## Zn<sub>2</sub>PbSiN<sub>4</sub> (Pm)
r²SCAN results
average distance from the Pb site to its 4 nearest neighbors: 2.177 Å